surface reaction SiH<sub>4</sub>* + I* ⟶ SiH<sub>3</sub>* + HI* on the Si/Ti-terminated Ti<sub>5</sub>Si<sub>3</sub>(0001) slab by harmonic transition-state theory on RPBE//rev-vdW-DF2 (remark: the program warned about an electronic state; a much lower path may exist; the path's real top is probably higher; only an estimate, as no saddle converged) → log10(k<sub>f</sub>/s⁻¹) at 200 °C, per site at unit coverages -19.3, log10(k<sub>f</sub>/s⁻¹) at 300 °C, per site at unit coverages -13.5, log10(k<sub>f</sub>/s⁻¹) at 400 °C, per site at unit coverages -9.4, 300 °C reverse rate constant per site at unit coverages, log10(k/s⁻¹) 5.7